DFT results

Compound & Symmetry & System & Functional & Remark & γ_surf [J m⁻²] \\
\hline
WC-type TaN & - & (11-20)-oriented surface, film 7.3 angstroms in thickness & rev-vdW-DF2 & doubtful: it includes the strain energy of another functional's geometry & 3.52 \\
CuPt-ordered Ga2PAs & R3m & (11-20)-oriented surface, film 4.0 angstroms in thickness & PET-MAD-S 1.6 (machine-learned potential) & - & 0.61 \\
ZrTiO4 & P21212 & (010)-oriented surface, film 7.7 angstroms in thickness & r²SCAN & doubtful: it includes the strain energy of another functional's geometry & 1.41 \\
BaCu2As2 & I4/mmm & (101)-oriented surface, film 7.9 angstroms in thickness & PBE+D3(BJ) & doubtful: it includes the strain energy of another functional's geometry & 0.90 \\